Computed values

formula	system	functional	remark	result
splitting of the germanium model compound Ge(GeH3)2(OH)-GeH3 at the Ge-Ge bond by the NH2O⁻ anion in water	3 additional explicit water molecules, 1 M etchant, associative mechanism	ωB97M-V/C-PCM//B3LYP-D4	this method missed its lab check	ΔGRC relative to isolated reactants (T = 25 °C) -4.5 kJ mol⁻¹; activation free energy ΔG‡ from the isolated reactants to TS1 at 25 °C (H transfer with formation of the Ge-O bond) 18.0 kJ mol⁻¹; free energy of intermediate 1 (adduct) at 25 °C with respect to the separated reactants 9.2 kJ mol⁻¹; Gibbs free energy of the second intermediate (bond cleaved, new group on the central atom) relative to the separated reactants at 25 °C 40.0 kJ mol⁻¹; free energy of the H-transfer transition state TS3 relative to the isolated reactants at 25 °C 65.7 kJ mol⁻¹; ΔGPC relative to isolated reactants (T = 25 °C) 6.1 kJ mol⁻¹
unpassivated NiO(100) surface	etch step NF3(g) → F (on 1 Ni) + NF2 (on 1 Ni) (NF3 breaking its N-F bond), lateral cell area of 1.38 nm²	HSE06-D3(BJ)//r²SCAN+rVV10	not checked against measurements; no Hubbard U	pre-reaction adsorption energy, negative for a bound state -0.28 eV; reaction energy relative to the separated reactants 0.36 eV
clean tantalum (110) surface	reaction Ti(NMe2)4 → Ti(NMe2)3* + NMe2* (dissociative adsorption), 1.23 nm² slab cell	rev-vdW-DF2//r²SCAN+rVV10	r2SCAN+rVV10 missed its lab check on barriers; its electronic state is in doubt	barrier height referenced to the adsorbed state 0.43 eV; apparent barrier referenced to separated reactants -2.32 eV; reverse activation energy 0.08 eV; effective energy barrier (largest climb from any state to any later state on the path) 0.43 eV
bare Ag(111)	ordered monolayer of the phosphonic acid C6H7O3P (R-PO(OH)2 → RPO3* + H2, R = phenyl), 4.63 molecules per nm², 2 per cell	rev-vdW-DF2	-	average number of bonds between adsorbate and surface, Nb 7 per molecule; mean bond length between adsorbate O and surface Ag 2.40 Å